* Al in #225, cleavage along a (111) plane doped with Cr at Al sites, 3.63 Cr atoms/nm² (1 per 4 primitive surface cells), charge-neutral supercell, cleaved between atomic layers 2.30 Å apart: PBEsol on rescaled r²SCAN geometries (remark: not checked against measurements) change in rigid work of separation per Cr atom relative to the pure crystal 0.42 eV, σ_max of the rigid traction–separation curve (estimated at the r²SCAN peak position) 14.2 GPa, relative change in maximum cleavage stress with respect to the pristine crystal, estimated at the separation where the r²SCAN traction peaks 17.2 %